Crystal & Symmetry & Case & Theory & Atomic volume [Å^3/atom] \\
\hline
rhombohedral SiGe & R3m, rhombohedral & -0.5% biaxial strain in the (11-20) plane & Tersoff (force field) & 21.1 \\
trigonal Zr₄S₃Se₅ & P3m1, trigonal & - & PBE+D3(BJ) & 23.0 \\